DFT results

MACE-MPA-0 (machine-learned potential) run on WTi3C4 in R-3m, Mo_Ti (site 2 of 2), 1/12 substitution finished: substitution energy = 1.4 eV
GGA-PBE run on zinc blende BN(110) slab, t_film = 5.1 Å (remark: doubtful: it includes the strain energy of another functional's geometry) finished: surface energy = 2.7 J/m²
SevenNet-l3i5 (machine-learned potential) run on ZrNi4Zn in F-43m, Ti substituting for Zr, 1 in 4 finished: substitution energy = 0.4 eV
HSEsol run on CrOCl in Pmmn, sheet, 1 layer finished: net moment = 1.0 μB per atom
LDA run on Al4AsSb3(010) slab in Cm, t_film = 6.4 Å finished: computed band gap = 0.0 eV
GGA-PBEsol run on Sn2S3Se in Imm2 finished: computed widest gap near the Fermi level = 0.584 eV, computed gap between filled and empty levels = 0.584 eV
GGA-PBE run on Cd2SSe in R-3m, (11-20) surface, 4.0 Å film finished: computed smallest direct gap = 1.069 eV
r²SCAN run on Ni6CuIn2Au3 in Pmm2 finished: density of states within about 0.4 eV of the Fermi level = 0.748 states/eV per atom
MACE-MPA-0 (machine-learned potential) run on In2Al5 in R-3m, (11-20) surface, 4.6 Å film finished: surface energy = 0.6 J/m²
GGA-PBE run on HfWO4(100) slab in I-4m2, t_film = 8.1 Å finished: work function = 3.5 eV
r²SCAN run on SrCu2Sb2(100) slab in P4/nmm, t_film = 4.5 Å finished: surface energy = 0.6 J/m²
GGA-PBE run on hexagonal La2O3 (remark: doubtful: it includes the strain energy of another functional's geometry) finished: energy of formation = -3.4 eV per atom [measured: formation enthalpy -3.716 eV/atom (298 K)]
GGA-PBE run on NaSrIn3P4 in P-43m, neutral P-on-In antisite, 36-atom cell finished: computed gap between filled and empty levels = 0.064 eV
PBE+D3 run on BeSnP2, thin (110)-oriented layer, ~10 Å thick, indexed on the ordered crystal's axes, outermost P replaced by Sb finished: computed smallest direct gap = 0.612 eV
MACE-MPA-0 (machine-learned potential) run on ZnSiO3(100) slab in C2/m, t_film = 11.8 Å finished: surface energy = 1.5 J/m²
GGA-PBEsol run on NaYBi(100) slab in I4/mmm, t_film = 9.6 Å finished: mean distance to the nearest neighbour = 3.132 Å, distance between the film's outermost nuclei = 7.559 Å, shortest distance between two atoms = 3.072 Å
GGA-PBE run on GaAl2As3(010) slab in Imm2, t_film = 6.1 Å finished: computed smallest direct gap = 0.748 eV
GGA-PBEsol run on MgZnSSe in R3m finished: volume = 22 Å³ per atom
optB86b-vdW run on Ti2CN(10-10) slab in R-3m, t_film = 5.2 Å finished: density of states within about 0.2 eV of the Fermi level = 0.673 states/eV per atom
PET-MAD-S 1.6 (machine-learned potential) run on YCu in Pm-3m, (110) surface, 12.1 Å film finished: surface energy = 1.1 J/m²
GGA-PBE run on Co2Cu(001) slab in P2/m, t_film = 6.1 Å finished: work function = 4.9 eV
GGA-PBEsol run on L10 IrV(110) slab, t_film = 7.7 Å finished: work function = 4.9 eV
MS2 run on CsLi2Cl3(110) slab in Cmcm, t_film = 14.6 Å finished: electron affinity = 1.1 eV
r²SCAN+D3(BJ) run on In3GaSe3S in P3m1, In_Se^{×} (site 3 of 3), 32-atom supercell, elemental reference states (remark: doubtful) finished: defect formation energy = 3.1 eV
RPBE run on Pt2GeSi in Pmn21 finished: density of states within about 0.2 eV of the Fermi level = 0.232 states/eV per atom
GGA-PBEsol run on C, 2D sheet, biaxial strain ε_∥ = +2% (remark: doubtful) finished: work function = 4.5 eV
WC run on Zr3SiO8 in P-43m, V_Zr^{×}, simulation box of 48 atoms finished: net spin moment of the cell = 4 μB, largest spin moment on one atom = 0.530 μB
GGA-PBE run on In3PAs2 in P3m1 finished: lattice constant a = 4.313 Å, lattice constant c = 10.57 Å, density = 5.124 g/cm³, mean distance to the nearest neighbour = 2.624 Å, shortest distance between two atoms = 2.580 Å
r²SCAN run on wolframite InTaO4 in P2/c finished: shortest distance between two atoms = 1.896 Å
HSE06@PBE run on Zn2SSe in P-4m2, neutral Se vacancy, under -1% of biaxial strain in the (001) plane, 32-atom cell finished: computed widest gap near the Fermi level = 2.383 eV, computed gap between filled and empty levels = 2.383 eV
HSE06@PBE run on Ca2SbCl in P3m1, (11-20) surface, 6.9 Å film finished: electron affinity = 2.5 eV
GGA-PBE run on NiPb3P4 in I-42m finished: bulk modulus = 53 GPa